First-principles data

compound  space group  case  method  remark  energy relative to the P4/mmm ordering with 0% unlike pairs [meV/atom]
MnFe6Co  P4/mmm  P4/mmm order with 100% unlike pairs  revPBE  doubtful: it includes the strain energy of another functional's geometry  8.217